First-principles data

crystal; theory; slope of the stacking-fault energy [mJ/m² per at.%]; stacking-fault energy of the pure metal [mJ/m²]; volume added per dissolved atom [Å³]
Cd-doped Cu; r²SCAN; -2.65; 51.1; 8.48
Mg-doped Cu; r²SCAN; -2.79; 51.1; 5.38
In-doped Cu; r²SCAN; -5.14; 51.1; 9.81
Pb-doped Cu; r²SCAN; -6.24; 51.1; 14.3
Hf-doped Cu; r²SCAN; -1.24; 51.1; 10.8
W-doped Cu; r²SCAN; -0.229; 51.1; 5.81